crystal; space group; case; method; remark; result
Sr3Fe2GaO9; P-3m1, No. 164; -; HSE06 hybrid DFT; -; "DOS near EF (about ±0.4 eV) 0.096 states/eV per atom; spin polarisation of the electronic states near the Fermi level 95.25 %; maximum spin magnetic moment on a single atom 3.326 μ_B"
Y2Ir4CuP3; P-4m2, No. 115; Te(P) (4-fold site), 1-in-12 replacement; HSE06 hybrid DFT; doubtful: the average over energy may be far from the value at the Fermi level itself, and can even change the other way; DOS near EF (about ±0.4 eV) 0.237 states/eV per atom
Mo3SnS6Se2; P3m1, No. 156; As(S) (site 2 of 6), 1-in-18 replacement; MS-B86bl; -; DOS near EF (about ±0.4 eV) 0.140 states/eV per atom
Y2AgAl8; Cmmm, No. 65; -; r2SCAN meta-GGA; -; DOS near EF (about ±0.4 eV) 0.322 states/eV per atom